Calculated properties

Calculations on the N_O–N_O pair in wurtzite zinc oxide (charge +1, spin 1/2, about C1 symmetry, nucleus: Zn with 3 O at 1.91 to 1.93 Å and 1 N at 2.10 Å, 2.1 Å from the atom with the most spin) with HSE06 (remark: this charge is never the stable one; the isotropic part lacks core polarization) yield a smallest-magnitude principal value of the ⁶⁷Zn hyperfine tensor of 15.3 MHz, a ⁶⁷Zn principal hyperfine coupling constant (intermediate in magnitude) of 16.0 MHz and a principal component of A(⁶⁷Zn) with the largest absolute value of 24.7 MHz.
With HSE06, we obtain for Fe on Ga's site in InGaZnO4 in P2/m (Ga and Zn ordered in rows, charge 0, spin 5/2, about Cs symmetry, nucleus: Zn with 4 O at 1.97 to 2.00 Å, 3.32 Å from the atom with the most spin, mean of 2 alike) (remark: the isotropic part lacks core polarization) a smallest-magnitude principal value of the ⁶⁷Zn hyperfine tensor of 0.73 MHz, a ⁶⁷Zn principal hyperfine coupling constant (intermediate in magnitude) of 0.94 MHz and a principal component of A(⁶⁷Zn) with the largest absolute value of 1.52 MHz.